1. ordered inverse spinel O4SnZn2 [P4_122], Ca_Zn center, Wyckoff 4c, CN = 4 (O), d_avg = 1.99 Å: r2SCAN Bader charge on Ca for defect charge state q = 0 1.59 e
2. Al(CH2CHCH2)(CH3)* → Al(CH2CHCH2)* + CH3* on RhAl(110): non-spin-polarized r²SCAN+rVV10//rev-vdW-DF2 in VASP (remark: the same calculation in rev-vdW-DF2 missed its lab check; these minima needn't be the lowest) Ea,fwd (from the adjacent pre-TS minimum) 0.998 eV, reverse barrier height measured from the first local minimum past the saddle point 0.577 eV